Calculated properties

## Hf1 La1 N1 O2 (#51)
DFT-r2SCAN results
density: 8.623 g/cm3
average distance from each atom to its closest neighbor: 2.149 Å
lattice parameter a: 5.924 Å
b-axis lattice constant: 3.973 Å
c-axis length: 5.947 Å
average distance from the Hf site to its 6 nearest neighbors: 2.077 Å

## Ga5Sb3Se3 (Pmm2)
DFT-r2SCAN results
density: 5.098 g/cm3
average distance from each atom to its closest neighbor: 2.478 Å
lattice parameter a: 4.166 Å
b-axis lattice constant: 12.42 Å
c-axis length: 5.984 Å
average distance from the Sb site to its 4 nearest neighbors: 2.629 Å

## Ga2 La3 Rh2 Zn1 (#44)
DFT-PBEsol results
density: 7.736 g/cm3
average distance from each atom to its closest neighbor: 2.803 Å
lattice parameter a: 8.154 Å
b-axis lattice constant: 12.37 Å
c-axis length: 7.046 Å

## Ca1 I3 In1 (#160)
DFT-HSE06 results
density: 3.684 g/cm3
average distance from each atom to its closest neighbor: 3.144 Å
lattice parameter a: 8.663 Å
c-axis length: 11.14 Å
average distance from the I site to its 3 nearest neighbors: 3.187 Å

## Li3AuF6 (R3)
DFT-r2SCAN results
density: 5.231 g/cm3
average distance from each atom to its closest neighbor: 1.952 Å
lattice parameter a: 5.124 Å
c-axis length: 13.89 Å
average distance from the Au site to its 6 nearest neighbors: 2.129 Å

## In1 Si3 Sr4 (#25)
DFT-r2SCAN results
density: 3.810 g/cm3
average distance from each atom to its closest neighbor: 2.973 Å
lattice parameter a: 4.254 Å
b-axis lattice constant: 4.838 Å
c-axis length: 11.64 Å
average distance from the In site to its 2 nearest neighbors: 2.695 Å

## K2GeBr6 (I4/m)
DFT-r2SCAN results
density: 3.726 g/cm3
average distance from each atom to its closest neighbor: 2.705 Å
lattice parameter a: 7.200 Å
c-axis length: 10.84 Å
first-shell ⟨d⟩ at the Br site: 2.497 Å

## Au2 Hg1 S2 Se2 Si1 (#42)
DFT-PBEsol results
density: 7.565 g/cm3
average distance from each atom to its closest neighbor: 2.317 Å
lattice parameter a: 8.005 Å
b-axis lattice constant: 8.310 Å
c-axis length: 11.15 Å
average distance from the Au site to its 4 nearest neighbors: 2.521 Å

## Cu2ZnTiS2Se2 (Ama2)
DFT-r2SCAN results
density: 4.720 g/cm3
average distance from each atom to its closest neighbor: 2.322 Å
lattice parameter a: 7.624 Å
b-axis lattice constant: 7.704 Å
c-axis length: 11.08 Å

## Cu1 Hf1 P1 Si1 (#129)
DFT-r2SCAN results
density: 8.416 g/cm3
average distance from each atom to its closest neighbor: 2.504 Å
lattice parameter a: 3.548 Å
c-axis length: 9.438 Å
average distance from the Hf site to its 12 nearest neighbors: 2.864 Å

## Au1 Tl1 (#62)
DFT-r2SCAN results
density: 13.88 g/cm3
average distance from each atom to its closest neighbor: 2.896 Å
lattice parameter a: 8.159 Å
b-axis lattice constant: 4.031 Å
c-axis length: 5.842 Å
first-shell ⟨d⟩ at the Tl site: 3.114 Å

## Ag2 Li2 Mo1 O4 (#12)
DFT-PBEsol results
density: 5.976 g/cm3
average distance from each atom to its closest neighbor: 2.005 Å
lattice parameter a: 12.09 Å
b-axis lattice constant: 2.883 Å
c-axis length: 8.518 Å
conventional unit cell angle β: 133.2 degrees

## Ta2Ir3Co3 (P-6m2)
DFT-r2SCAN results
density: 17.10 g/cm3
average distance from each atom to its closest neighbor: 2.631 Å
lattice parameter a: 5.412 Å
c-axis length: 4.271 Å
average distance from the Ta site to its 12 nearest neighbors: 2.689 Å

## L12 Ti3Au
DFT-r2SCAN results
density: 8.470 g/cm3
average distance from each atom to its closest neighbor: 2.869 Å
lattice parameter a: 4.057 Å
average distance from the Au site to its 12 nearest neighbors: 2.869 Å
measured: a = 4.096 Å (L1_2)

## Zn4GeSb3 (Pm-3m)
DFT-PBEsol results
density: 6.997 g/cm3
average distance from each atom to its closest neighbor: 2.748 Å
lattice parameter a: 5.496 Å
average distance from the Zn site to its 6 nearest neighbors: 2.748 Å

## ordered InAs0.25Sb0.75 (#42)
DFT-r2SCAN results
density: 5.575 g/cm3
average distance from each atom to its closest neighbor: 2.733 Å